Simulation summary

Within MACE-MPA-0 (machine-learned potential), Ag5 Au4 In4 Ni3 in P-43m (remark: doubtful: the cell and its end members may not have kept one structure) is found to have a ΔE_mix vs. Fm-3m Ni2AuIn and Fm-3m Ag2AuIn of 50.44 meV/atom.